Calculated properties

Task: estimate the HSE06 result for a V_O–2H complex near the SiO$_{2}$/4H-SiC(11$\bar{2}$0) interface (within non-crystalline SiO$_{2}$, 0.6 Å from interface no. 1) (remark: one site in one model; the passivant doesn't stay bonded at the defect).
Answer: total spin magnetization in charge state 0 0.00 Bohr magnetons

Task: estimate the HSE06 result for an O vacancy with added H near the interface of monoclinic HfO2(001) on amorphous SiO2 (5.9 Å into the monoclinic HfO2 from interface 1) (remark: one site in one model).
Answer: total spin magnetization in charge state +1 0.00 Bohr magnetons, nearest-neighbour distance of the H atom (H–Hf), q = +1 2.083 angstrom and IAO atomic charge of H for the defect in charge state +1 -0.34 e

Task: estimate the HSE06 result for C_O with added H near the a-HfO$_{2}$/a-In$_{3}$GaZn$_{2}$O$_{8}$ interface (within non-crystalline In$_{3}$GaZn$_{2}$O$_{8}$, 6.4 Å from interface no. 2) (remark: one site in one model).
Answer: total spin magnetization in charge state +4 1 Bohr magnetons and Hirshfeld spin moment of the C atom carrying the most spin, charge state +4 0.43 Bohr magnetons

Q: What does HSE06 give for (V_N + H) near the interface of polar-oriented GaN with overlying Si$_{3}$N$_{4}$ (a-Si$_{3}$N$_{4}$/GaN(0001) Ga-face, interface 1, 1.5 Å into the a-Si$_{3}$N$_{4}$) (remark: one site in one model; the passivant doesn't stay bonded at the defect; the defect moves or rebonds away from this site)?
A: The total spin magnetization in charge state +2 is 0.00 Bohr magnetons, the nearest-neighbour distance of the H atom (H–N), q = +2 is 1.040 angstrom and the IAO atomic charge of H for the defect in charge state +2 is 0.31 e.

Q: What does HSE06 give for N interstitial near the SiO$_{2}$/Si$_{3}$N$_{4}$ interface (3.1 Å from interface 1 on the a-Si$_{3}$N$_{4}$ side, q = +1: 1 N + 2 Si neighbours, q = -3: 3 Si neighbours) (remark: one site in one model)?
A: The total spin magnetization in charge state -2 is 1 Bohr magnetons, the nearest-neighbour distance of the N atom (N–Si), q = -2 is 1.726 angstrom, the IAO atomic charge of N for the defect in charge state -2 is -1.10 e and the Hirshfeld spin moment of the N atom carrying the most spin, charge state -2 is 0.45 Bohr magnetons.

Q: What does HSE06 give for an O vacancy near the interface of amorphous La2O3 on amorphous SiO2 (1.8 Å into the amorphous La2O3 from interface 1, at a site bonded to 4 La) (remark: one site in one model)?
A: The total spin magnetization in charge state +1 is 1 Bohr magnetons, the shortest La-La distance across the vacancy in charge state +1 is 4.04 angstrom and the Hirshfeld spin moment of the La atom carrying the most spin, charge state +1 is 0.28 Bohr magnetons.

Task: estimate the HSE06 result for Si on Ga's site with added H near the interface of Al2SiO5 on GaN(0001) (depth 3.5 Å in the GaN, Ga-polar (0001) face against Al$_{2}$SiO$_{5}$, interface 1) (remark: one site in one model).
Answer: total spin magnetization in charge state 0 0.00 Bohr magnetons

Q: What does HSE06 give for O interstitial near the amorphous Hf$_{0.5}$Zr$_{0.5}$O$_{2}$/amorphous SiO$_{2}$ interface (4.0 Å into amorphous Hf$_{0.5}$Zr$_{0.5}$O$_{2}$ from interface 1, bonded to 3 Hf + 1 O at charge +2 and to 1 Hf + 1 Si at charge -2) (remark: one site in one model; the defect moves or rebonds away from this site)?
A: The total spin magnetization in charge state 0 is 0.00 Bohr magnetons, the nearest-neighbour distance of the O atom (O–Hf), q = 0 is 2.078 angstrom and the IAO atomic charge of O for the defect in charge state 0 is -0.78 e.

Task: estimate the HSE06 result for defect complex of an oxygen vacancy and an added sulfur atom near the a-SiO$_{2}$/a-InGaZnO$_{4}$ heterointerface (within non-crystalline SiO$_{2}$, 0.3 Å from interface no. 1) (remark: one site in one model; the passivant doesn't stay bonded at the defect; its depth differs with its charge).
Answer: total spin magnetization in charge state +5 1 Bohr magnetons, nearest-neighbour distance of the S atom (S–O), q = +5 1.517 angstrom, IAO atomic charge of S for the defect in charge state +5 1.29 e and Hirshfeld spin moment of the S atom carrying the most spin, charge state +5 0.56 Bohr magnetons

Task: estimate the HSE06 result for zinc on the hafnium site near the interface of a-HfO$_{2}$ on a-InGa$_{3}$Zn$_{2}$O$_{8}$ (d = 1.0 Å from interface 1 into a-HfO$_{2}$, local coordination 5 × O) (remark: one site in one model).
Answer: total spin magnetization in charge state +1 1 Bohr magnetons, nearest-neighbour distance of the Zn atom (Zn–O), q = +1 1.931 angstrom, IAO atomic charge of Zn for the defect in charge state +1 1.53 e and Hirshfeld spin moment of the O atom carrying the most spin, charge state +1 0.51 Bohr magnetons

Q: What does HSE06 give for an O vacancy near the interface of Al2O3 on As-terminated In0.5Ga0.5As(001) (3.6 Å into the amorphous Al2O3 from interface 2, the lower As-terminated (001) face of In0.5Ga0.5As against Al2O3, at a site bonded to 3 Al) (remark: one site in one model)?
A: The total spin magnetization in charge state +1 is 1 Bohr magnetons, the shortest Al-Al distance across the vacancy in charge state +1 is 3.13 angstrom and the Hirshfeld spin moment of the Al atom carrying the most spin, charge state +1 is 0.35 Bohr magnetons.

Q: What does r²SCAN give for one Ag interstitial in hydrogenated amorphous silicon carbide, a-SiC:H, at 42% H (q = 0, cell-to-cell mean) (remark: the glass is a bond-switching model; charge or spin leaves the guest in some cells)?
A: The total spin moment at the transition state (TS) of the hop is 1 Bohr magnetons, the minimum Ag–neighbour separation at the saddle point of the migration path is 1.96 angstrom and the deformation energy of the glass at the diffusion transition state is 0.74 eV.

Task: estimate the HSE06 result for molybdenum on the aluminum site near the interface of a-Al$_{2}$O$_{3}$ on a-InGa$_{3}$Zn$_{2}$O$_{8}$ (d = 0.0 Å from interface 1 into a-InGa$_{3}$Zn$_{2}$O$_{8}$, local coordination 5 × O) (remark: one site in one model).
Answer: total spin magnetization in charge state +1 2 Bohr magnetons, nearest-neighbour distance of the Mo atom (Mo–O), q = +1 1.878 angstrom, IAO atomic charge of Mo for the defect in charge state +1 1.60 e and Hirshfeld spin moment of the Mo atom carrying the most spin, charge state +1 1.56 Bohr magnetons

Task: estimate the HSE06 result for N on Si's site near the interface of SiO2 on Si(001) (1.5 Å into the Si from interface 2, at a site bonded to 2 O + 2 Si) (remark: one site in one model; its rebonding leaves an atom further out short of a bond).
Answer: total spin magnetization in charge state 0 1 Bohr magnetons, nearest-neighbour distance of the N atom (N–Si), q = 0 1.765 angstrom, IAO atomic charge of N for the defect in charge state 0 -1.05 e and Hirshfeld spin moment of the Si atom carrying the most spin, charge state 0 0.46 Bohr magnetons

Task: estimate the HSE06+D3(BJ) result for an O dangling bond (backed by two Hf) with F in place of the O near the interface of amorphous HfO2 on monolayer WS2 (within non-crystalline HfO$_{2}$, 1.5 Å from interface no. 2) (remark: one site in one model).
Answer: total spin magnetization in charge state 0 0.00 Bohr magnetons, nearest-neighbour distance of the F atom (F–Hf), q = 0 2.162 angstrom and IAO atomic charge of F for the defect in charge state 0 -0.53 e

Task: estimate the HSE06 result for an Al dangling bond (backed by three N) with Ge in place of the Al near the interface of Si3N4 on the polar faces of Al0.25Ga0.75N (0.7 Å into the Al0.25Ga0.75N from interface 1, the metal face, (0001), of Al0.25Ga0.75N against Si3N4) (remark: one site in one model).
Answer: total spin magnetization in charge state +1 1 Bohr magnetons, nearest-neighbour distance of the Ge atom (Ge–N), q = +1 1.909 angstrom, IAO atomic charge of Ge for the defect in charge state +1 0.93 e and Hirshfeld spin moment of the Ge atom carrying the most spin, charge state +1 0.48 Bohr magnetons

Task: estimate the HSE06 result for Si on Hf's site near the interface of Hf0.5Zr0.5O2/SiO2 on Si(001) (0.8 Å into the amorphous SiO2 from interface 2, the first interface of SiO2 with Hf0.5Zr0.5O2, at a site bonded to 5 O) (remark: one site in one model).
Answer: total spin magnetization in charge state 0 0.00 Bohr magnetons, nearest-neighbour distance of the Si atom (Si–O), q = 0 1.615 angstrom and IAO atomic charge of Si for the defect in charge state 0 1.80 e

Q: What does HSE06 give for a V_N–2H complex near the Al$_{2}$O$_{3}$/GaN(0001) interface (depth 1.5 Å in the GaN, Ga-polar (0001) face against Al$_{2}$O$_{3}$, interface 1) (remark: one site in one model)?
A: The total spin magnetization in charge state -1 is 0.00 Bohr magnetons.

Q: What does HSE06 give for N on O's site with added H near the interface of amorphous HfO2 on amorphous In2O3 (0.6 Å into the amorphous In2O3 from interface 1) (remark: one site in one model; the passivant doesn't stay bonded at the defect; its depth differs with its charge)?
A: The total spin magnetization in charge state +6 is 0.00 Bohr magnetons.

Q: What does HSE06+D3(BJ) give for interstitial O near the interface of amorphous HfO2 on monolayer WSe2 (0.2 Å into the monolayer WSe2 from interface 1, bonded to 1 Hf + 1 Se at charge 0, bonded to 3 Hf at charge -2) (remark: one site in one model; the defect moves or rebonds away from this site; its depth differs with its charge)?
A: The total spin magnetization in charge state -2 is 0.00 Bohr magnetons, the nearest-neighbour distance of the O atom (O–Hf), q = -2 is 2.056 angstrom and the IAO atomic charge of O for the defect in charge state -2 is -0.83 e.

Task: estimate the HSE06 result for interstitial H near the interface of SiO2 on Si0.5Ge0.5(001) strained to Si (8.6 Å into the Si0.5Ge0.5 from interface 1, bonded to 1 Ge + 1 Si at charge +1, bonded to 1 Si at charge -1) (remark: one site in one model).
Answer: total spin magnetization in charge state -1 0.00 Bohr magnetons, nearest-neighbour distance of the H atom (H–Si), q = -1 1.616 angstrom and IAO atomic charge of H for the defect in charge state -1 -0.21 e

Task: estimate the HSE06 result for a Ga vacancy near the interface of SiO2 on GaN(1-100) (6.3 Å into the GaN from interface 1, at a site bonded to 4 N) (remark: one site in one model).
Answer: total spin magnetization in charge state -2 1 Bohr magnetons, shortest N-N distance across the vacancy in charge state -2 3.45 angstrom and Hirshfeld spin moment of the N atom carrying the most spin, charge state -2 0.75 Bohr magnetons

Q: What does HSE06 give for an As vacancy near the HfO$_{2}$/Ga-terminated GaAs(001) interface (7.6 Å into the GaAs from interface 1, the upper cation-terminated (001) face of GaAs against HfO$_{2}$, site bonded to 4 Ga) (remark: one site in one model)?
A: The total spin magnetization in charge state +1 is 0.00 Bohr magnetons and the shortest Ga-Ga distance across the vacancy in charge state +1 is 2.85 angstrom.

Q: What does HSE06 give for a Ge dangling bond (backed by two Ge and one Si) with added SH near the interface of SiO2 on relaxed Si0.25Ge0.75(001) (0.5 Å from interface 2 on the Si$_{0.25}$Ge$_{0.75}$ side) (remark: one site in one model; the passivant also bonds to other atoms; its rebonding leaves an atom further out short of a bond; its depth differs with its charge)?
A: The total spin magnetization in charge state +1 is 1 Bohr magnetons and the Hirshfeld spin moment of the Ge atom carrying the most spin, charge state +1 is 0.56 Bohr magnetons.

Q: What does r2SCAN+rVV10 give for one molecule of H$_{2}$S on a freestanding graphene monolayer missing two fused six-membered rings (10 atoms), with one hydrogen atom on each of the 8 pore-edge atoms (at the transition state for permeation) (remark: a lower path may be missing)?
A: The net magnetic moment is 0.00 Bohr magnetons.

Q: What does HSE06 give for a regular Ge-Ge bond site in the near-interface region of Ge(001) with a nitrided GeO$_{2}$ dielectric (at a depth of 0.1 Å in amorphous GeO$_{2}$ from interface 2, with 3 Ge and 1 O nearest neighbors) (remark: one site in one model)?
A: The total spin magnetization in charge state 0 is 0.00 Bohr magnetons and the shortest distance across the site, Ge-Ge (charge state 0) is 2.42 Å.

Q: What does HSE06 give for an N vacancy near the interface of pseudomorphic Al$_{0.5}$Ga$_{0.5}$N on GaN(0001) (in GaN, 4.2 Å from interface 1 (GaN (0001), Ga face, against Al$_{0.5}$Ga$_{0.5}$N), 4 Ga neighbours) (remark: one site in one model)?
A: The total spin magnetization in charge state 0 is 1 Bohr magnetons, the shortest Ga-Ga distance across the vacancy in charge state 0 is 2.93 angstrom and the Hirshfeld spin moment of the Ga atom carrying the most spin, charge state 0 is 0.15 Bohr magnetons.

Q: What does HSE06 give for interstitial H near the Si$_{2}$N$_{2}$O/Si(001) interface (Δz = 1.0 Å into Si from interface 1, 1 Si bonded in the +1 state, 1 Si in the -1 state) (remark: one site in one model)?
A: The total spin magnetization in charge state 0 is 1 Bohr magnetons, the nearest-neighbour distance of the H atom (H–Si), q = 0 is 1.504 angstrom, the IAO atomic charge of H for the defect in charge state 0 is -0.16 e and the Hirshfeld spin moment of the Si atom carrying the most spin, charge state 0 is 0.42 Bohr magnetons.

Task: estimate the HSE06 result for an O vacancy near the interface of amorphous Al2O3 on bixbyite In2O3(001) (1.1 Å into the amorphous Al2O3 from interface 2, at a site bonded to 3 Al + 1 In) (remark: one site in one model; a charge may be bound only by the small cell).
Answer: total spin magnetization in charge state +1 1 Bohr magnetons, shortest Al-Al distance across the vacancy in charge state +1 3.22 angstrom and Hirshfeld spin moment of the In atom carrying the most spin, charge state +1 0.30 Bohr magnetons

Q: What does HSE06 give for N on O's site near the interface of amorphous HfO2 on amorphous InGaZn4O7 (5.5 Å into the amorphous HfO2 from interface 2, at a site bonded to 4 Hf) (remark: one site in one model)?
A: The total spin magnetization in charge state +1 is 0.00 Bohr magnetons, the nearest-neighbour distance of the N atom (N–O), q = +1 is 1.482 angstrom and the IAO atomic charge of N for the defect in charge state +1 is -0.56 e.

Task: estimate the HSE06-D3(BJ) on r2SCAN+rVV10 geometries result for one Br atom on free-standing monolayer h-BN with a Stone–Wales defect (at the top of the barrier to passing through, sides of the relaxed defect inequivalent, one called upper) (remark: bonds of the sheet break open; new bonds form within the sheet; the guest pulls one of the sheet's atoms from its place; the atom heals the defect).
Answer: net magnetic moment 1 Bohr magnetons and theoretical gap between the highest occupied and lowest unoccupied states at Γ for a sheet supercell of 72 atoms 3.54 eV

Q: What does HSE06 give for a Ge vacancy near the interface of pseudomorphic Si on Si0.75Ge0.25(001) (d$_{int}$ = 7.5 Å in Si$_{0.75}$Ge$_{0.25}$ (interface #1), 1NN shell: 2 Ge, 2 Si) (remark: one site in one model)?
A: The total spin magnetization in charge state -1 is 1 Bohr magnetons, the shortest Ge-Ge distance across the vacancy in charge state -1 is 3.38 angstrom and the Hirshfeld spin moment of the Ge atom carrying the most spin, charge state -1 is 0.25 Bohr magnetons.